Calculated properties

crystal, case, method, remark, EFS relative to isolated neutral passivated site + HF(g) [eV]
trivalent Ge center back-bonded to two Ge atoms and one O atom near the Ge(001)/Al₂O₃ interface, "0.3 Å into the Ge from interface 2, the lower (001) face of Ge against Al2O3, total charge 0, reaction: Ge-H + HF → Ge-F + H2", r2SCAN+rVV10, one path at one site in one model; the products have a lower arrangement; not checked against measurements, 0.59